DFT results

GGA-PBEsol gives Au at the Pt position (AuPt) (site 2 of 5) in Pt₅Rh₂Ru₇ (space group P3m1) (6.67% Au substitution) a density of electronic states g(E) within roughly 0.4 eV on either side of the Fermi level of 1.155 states/eV per atom.
r²SCAN gives Sc2Co3Au4 (space group Fmmm) a density of electronic states g(E) within roughly 0.4 eV on either side of the Fermi level of 0.567 states/eV per atom, a spin polarization near the Fermi level of -29.04 % and a largest local magnetic moment (spin contribution) of 1.784 μ_B.
r²SCAN gives Pb₃CuMn₂Sc₃ (space group Amm2) a density of electronic states g(E) within roughly 0.4 eV on either side of the Fermi level of 0.539 states/eV per atom, a spin polarization near the Fermi level of -46.67 % and a largest local magnetic moment (spin contribution) of 3.732 μ_B.
r2SCAN+SOC gives MoNb₂Zr₃N₆ (space group P-6m2) a density of electronic states g(E) within roughly 0.4 eV on either side of the Fermi level of 0.430 states/eV per atom.
mBEEF gives I substituting for Se (site 1 of 2) in LaIr4Se8 (space group R-3m) (1 in 16) a density of electronic states g(E) within roughly 0.4 eV on either side of the Fermi level of 0.296 states/eV per atom.
SG4 gives Na at the Sn position (NaSn) in SnCu₃ (space group P6₃/mmc) (site fraction 1/6) a density of electronic states g(E) within roughly 0.4 eV on either side of the Fermi level of 0.275 states/eV per atom.
HSE gives the neutral Au vacancy (VAu) in Cu₄Au₂La₃ (space group C2/m) (27-atom supercell) a density of electronic states g(E) within roughly 0.4 eV on either side of the Fermi level of 0.582 states/eV per atom.
r2SCAN-L predicts that Hf substituting for Sc (12-fold site) in Sc5Pd2Au (space group I4/mcm) (1 in 20) has a density of electronic states g(E) within roughly 0.4 eV on either side of the Fermi level of 1.146 states/eV per atom.
r²SCAN gives Ag₄La₃Mg₄ (space group Immm) a density of electronic states g(E) within roughly 0.4 eV on either side of the Fermi level of 0.800 states/eV per atom.
HSE gives Rh2CuSi (space group P4/mmm) a density of electronic states g(E) within roughly 0.4 eV on either side of the Fermi level of 0.280 states/eV per atom.
r²SCAN gives Ir₄La₂GeSi₃ (space group P-4m2) a density of electronic states g(E) within roughly 0.4 eV on either side of the Fermi level of 0.478 states/eV per atom.
rVV10 predicts that Pd at the Pt position (PdPt) in Pt₃CoSe₈ (space group R-3m) (8.33% Pd substitution) has a density of electronic states g(E) within roughly 0.4 eV on either side of the Fermi level of 0.435 states/eV per atom.
MS-B86bl predicts that Pt₂HfScLa (space group F222) has a density of electronic states g(E) within roughly 0.4 eV on either side of the Fermi level of 0.844 states/eV per atom.
r2SCAN+rVV10+SOC predicts that C at the N position (CN) (next to 6 Ta) in MoTa₂N₃ (space group P-6m2) (site fraction 1/12) has a density of electronic states g(E) within roughly 0.4 eV on either side of the Fermi level of 0.269 states/eV per atom.
HISS predicts that Zr₂Hf₂S₇Te (space group Pm) has a density of electronic states g(E) within roughly 0.4 eV on either side of the Fermi level of 0.039 states/eV per atom.
r2SCAN+SOC gives Ta at the Ti position (TaTi) (next to 4 Cu and 4 Ru) in CuRu₃Ti₄ (space group Pmmm) (site fraction 1/16) a density of electronic states g(E) within roughly 0.4 eV on either side of the Fermi level of 0.546 states/eV per atom.
DFT-LDA predicts that Sc₄SiAsS₂ (space group P2/m) has a density of electronic states g(E) within roughly 0.4 eV on either side of the Fermi level of 0.303 states/eV per atom.
GGA-PBEsol predicts that Sn at the Au position (SnAu) in L12-ordered CuAu₃ (site fraction 1/24) has a density of electronic states g(E) within roughly 0.4 eV on either side of the Fermi level of 0.308 states/eV per atom.
HSE predicts that Cu₈P (space group I4/mmm) has a density of electronic states g(E) within roughly 0.4 eV on either side of the Fermi level of 0.236 states/eV per atom.
mBEEF gives the neutral Ba vacancy (VBa) (13-fold site) in GaAg₂Ba₄ (space group R-3m) (28-atom supercell) a density of electronic states g(E) within roughly 0.4 eV on either side of the Fermi level of 0.820 states/eV per atom.
GGA-PBEsol gives the neutral Mo vacancy (VMo) (site 1 of 7) in Mo₁₃Ti₃ (space group Amm2) (32-atom supercell) a density of electronic states g(E) within roughly 0.4 eV on either side of the Fermi level of 0.724 states/eV per atom.
GGA-PBEsol gives Pt at the Fe position (PtFe) in Ga₅Fe (space group I4/mcm) (site fraction 1/8) a density of electronic states g(E) within roughly 0.4 eV on either side of the Fermi level of 0.585 states/eV per atom, a spin polarization near the Fermi level of -14.45 %, a net spin magnetization integrated over the cell of 2.787 μ_B and a largest local magnetic moment (spin contribution) of 0.551 μ_B.
WC predicts that Au substituting for Ni (site 1 of 2) in Co7PdNi2 (space group P3m1) (25% Au) has a density of electronic states g(E) within roughly 0.4 eV on either side of the Fermi level of 0.984 states/eV per atom, a spin polarization near the Fermi level of -63.32 %, a net spin magnetization integrated over the cell of 26.56 μ_B and a largest local magnetic moment (spin contribution) of 1.802 μ_B.
GGA-PBEsol gives Ni substituting for Rh in Mn3RhN (space group P-4m2) (1 in 8) a density of electronic states g(E) within roughly 0.4 eV on either side of the Fermi level of 0.780 states/eV per atom, a spin polarization near the Fermi level of -0.98 %, a net spin magnetization integrated over the cell of 0.233 μ_B and a largest local magnetic moment (spin contribution) of 2.291 μ_B.
vdW-DF3-opt1 predicts that a Ba substitutional (BaNb) in Nb (space group Im-3m) (12.5% Ba substitution) has a density of electronic states g(E) within roughly 0.4 eV on either side of the Fermi level of 1.243 states/eV per atom.
GGA-PBEsol gives Te at the S position (TeS) (site 2 of 2) in La₈As₃PS₄ (space group R-3m) (site fraction 1/8) a density of electronic states g(E) within roughly 0.4 eV on either side of the Fermi level of 0.395 states/eV per atom.
GGA-PBEsol predicts that YSc2Hf3C3N3 (space group Cm) has a density of electronic states g(E) within roughly 0.4 eV on either side of the Fermi level of 0.136 states/eV per atom and an E_mix (ref. YSc₂Hf₃N₆ and YSc₂Hf₃C₆, both C2/m) of -90.91 meV atom⁻¹.
BEEF-vdW gives In₄Co₂Sc₃ (space group P-6) a density of electronic states g(E) within roughly 0.4 eV on either side of the Fermi level of 0.614 states/eV per atom, a spin polarization near the Fermi level of -12.22 % and a largest local magnetic moment (spin contribution) of 0.613 μ_B.
r²SCAN gives a neutral C interstitial in Hf4Mn (space group I4/m) (25-atom cell) a density of electronic states g(E) within roughly 0.4 eV on either side of the Fermi level of 0.824 states/eV per atom.
SOGGA predicts that the neutral Pd vacancy (VPd) (site 1 of 5) in Pd₁₂TaY₃ (space group P4/mmm) (32-atom supercell) has a density of electronic states g(E) within roughly 0.4 eV on either side of the Fermi level of 0.272 states/eV per atom.
r²SCAN predicts that K at the La position (KLa) in LaMg₂As₂ (space group P-3m1) (site fraction 1/9) has a density of electronic states g(E) within roughly 0.4 eV on either side of the Fermi level of 0.305 states/eV per atom.
r²SCAN predicts that Ru₄NbY₃ (space group P4/mmm) has a density of electronic states g(E) within roughly 0.4 eV on either side of the Fermi level of 0.478 states/eV per atom.